free-standing (101) slab of tetragonal (P42/nmc) Hf0.5Zr0.5O2 with 6 cation layers, indexed on a 3.6 × 3.6 × 5.2 Å cell, Hf and Zr in alternate planes, bare, doped with 1 Y for Hf and 1 interstitial H per 45 Å² cell, dopants in the middle layers by r2SCAN+rVV10 (remark: not checked against measurements; the doped film is only metastable) → mean CN_eff(Y) 7.7, mean yttrium bond length ⟨d⟩ 2.333 Å, average Bader charge on the yttrium atoms 2.26 e, shortest interatomic distance between Y and H 2.96 Å, average bond vector change in regions remote from the dopants 0.11 Å